First-principles data

compound	symmetry	case	method	remark	result
BaLi2Nb2O7	I4/mmm	-	r²SCAN	-	computed minimum direct band gap 2.408 eV
MnNiO8Sb2	Cmmm	-	PBEsol+DMFT	-	maximum PM-phase persistent d-shell moment 2.983 μB; largest instantaneous d-shell magnetic moment 3.148 μB
Ga2Sb2Se3Te3	Imm2	at the lattice parameters of Sc2Sb2Se3Te3	HSE06	-	electronic DOS in a window of about ±0.2 eV centered on the Fermi energy 0.283 states/eV per atom
Al4As5In2Sb	P3m1	at 8 gigapascals	B3PW91	-	computed minimum direct band gap 1.962 eV
H8PbSr2	C2/m	-	optB88-vdW	doubtful	harmonic average of the effective mass of holes over crystal directions 5.491 m_0
BeSe	P63/mmc	at 8 GPa	HISS	-	V/N 13.6 Å³/atom
As2FeLi4	Immm	-	PBEsol	-	V/N 22.3 Å³/atom
ZrRu7	Fm-3m	-	r²SCAN	-	polycrystalline Poisson's ratio ν (Hill average) 0.287; longitudinal sound speed in the polycrystalline material 6.416 km s⁻¹; polycrystalline shear wave velocity 3.508 km s⁻¹; elastic-constant Debye temperature T_D 479.0 K
Cd5MgSSe5	P3m1	-	LDA	-	V/N 26.1 Å³/atom
Ta2Ti3	C2/m	-	PBEsol	-	E_form 0.08 eV per atom
Hf2NbO8Ti	Cm	-1.2% strain applied along the [001] axis	SevenNet-l3i5 (machine-learned potential)	-	V/N 13.4 Å³/atom
MgY2Zn2Cd2	P1	-	r²SCAN	-	electronic DOS in a window of about ±0.4 eV centered on the Fermi energy 0.551 states/eV per atom; energy difference ΔE with respect to the C2/m ordered configuration 10.16 meV per atom